Computed values

crystal & theory & TS Ta···N distance (bond cleavage) [Å] & abs(ν$_{imag}$) at the TS, rigid slab [cm-1] & q$_{ads}$(TS), net Bader charge [e] & ΔE$_{ZPE}$‡ for the forward reaction [eV] \\
\hline
the reaction Ta(N(CH3)2)4* → Ta(N(CH3)2)3* + N(CH3)2* on N-terminated ε-TaN(10-11) & rev-vdW-DF2 & 2.85 & 37 & -0.21 & -0.02 \\